sodium lithium oxide (Na7LiO4) (P-43m, cubic) by PBE => formation energy -1.26 eV per atom
rhombohedral antimony triiodide (R-3, rhombohedral), nanosheet, number of layers: 1 by SevenNet-0+D3(BJ) (machine-learned potential) => formation energy -0.63 eV per atom
lutetium scandium telluride (Lu3Sc5Te) (P-62m, hexagonal) by LAK (remark: doubtful: it includes the strain energy of another functional's geometry) => formation energy -0.27 eV per atom
tantalum tungsten nitride (Ta3WN4) (P-6m2, hexagonal) by LDA (remark: doubtful: it includes the strain energy of another functional's geometry) => formation energy -1.31 eV per atom
Ca4Bi2O (I4/mmm) by PBEsol => formation energy -1.58 eV per atom
4H-tin disulfide, nanosheet, number of layers: 1 by PET-MAD-S 1.6+D3(BJ) (machine-learned potential) => formation energy -0.53 eV per atom
MgOsO3 (R-3c) by MACE-MPA-0 (machine-learned potential) => formation energy -1.60 eV per atom
boron phosphide (P63/mmc, hexagonal), nanosheet, number of layers: 1 by LDA => formation energy 0.07 eV per atom
Sn2SSe2Te (Pm), sheet, 1 layer by PET-MAD-S 1.6 (machine-learned potential) (remark: doubtful: it includes the strain energy of another functional's geometry) => formation energy -0.33 eV per atom
scandium indium selenide (ScInSe3) (P3m1, trigonal) by PBE+D3(BJ) => formation energy -1.09 eV per atom
SiGe3 (P3m1) by PBEsol => formation energy 0.03 eV per atom
Hg2PbSeTe2 (Cm, monoclinic) by LDA (remark: doubtful: it includes the strain energy of another functional's geometry) => formation energy -0.18 eV per atom
PtSeTe (P3m1, trigonal), nanosheet, number of layers: 1 by rev-vdW-DF2 (remark: doubtful: it includes the strain energy of another functional's geometry) => formation energy -0.25 eV per atom
CeIr3 (R-3m) by LDA => formation energy -0.54 eV per atom
CdI2-type nickel dioxide, nanosheet, number of layers: 1 by LDA => formation energy -0.90 eV per atom
indium gallium selenide (In3GaSe4) (Pm, monoclinic) by PET-OMat-S+D3(BJ) (machine-learned potential) => formation energy -0.49 eV per atom
palladium platinum silicide (PdPtSi) (P-62m, hexagonal) by vdW-DF-C09 (remark: doubtful: it includes the strain energy of another functional's geometry) => formation energy -0.73 eV per atom
NiCuSeS (P3m1, trigonal) by PBEsol => formation energy -0.20 eV per atom
tantalum tungsten carbide (Ta3W3C5) (Cm, monoclinic) by revPBE (remark: doubtful: it includes the strain energy of another functional's geometry) => formation energy -0.28 eV per atom
CaHgP (P-62m) by PBE+D3(BJ) (remark: doubtful: it includes the strain energy of another functional's geometry) => formation energy -0.61 eV per atom
GaCs2BSe6 (P21, monoclinic) by AM05 => formation energy -0.68 eV per atom
Cd3HgTe4 (Cm) by LAK (remark: doubtful: it includes the strain energy of another functional's geometry) => formation energy -0.43 eV per atom
GePbSi2C3Sn (Pm, monoclinic) by r2SCAN => formation energy 0.57 eV per atom
GaAlIn4As2Sb4 (Cm, monoclinic) by PBE (remark: doubtful: it includes the strain energy of another functional's geometry) => formation energy -0.14 eV per atom
TiZrSrBaO6 (F-43m, cubic) by WC => formation energy -3.29 eV per atom
indium monoselenide (Pnnm, orthorhombic) by PBEsol+D3(BJ) (remark: doubtful: it includes the strain energy of another functional's geometry) => formation energy -0.39 eV per atom; vs expt.: InSe (phase not stated): formation enthalpy = -28.2 kcal/mol (298 K, combustion calorimetry)
Mo4S3TeSe4 (Pm, monoclinic) by rev-vdW-DF2 => formation energy -0.75 eV per atom
TiCo6Si3Ge3 (P3m1) by PET-OMat-S (machine-learned potential) => formation energy -0.41 eV per atom
1T-SnSe2 (P-3m1) by PBEsol+D3(BJ) (remark: doubtful: it includes the strain energy of another functional's geometry) => formation energy -0.36 eV per atom; vs expt.: formation enthalpy = -124.7 kJ/mol (298 K)
Pb4SOSeTe (P2/m) by PBEsol => formation energy -0.54 eV per atom
Sr2HfTiO6 (Fm-3m) by r2SCAN (remark: doubtful: it includes the strain energy of another functional's geometry) => formation energy -3.52 eV per atom
CaGeN2 (I-42d, tetragonal) by PBEsol+D3(BJ) (remark: doubtful: it includes the strain energy of another functional's geometry) => formation energy -0.86 eV per atom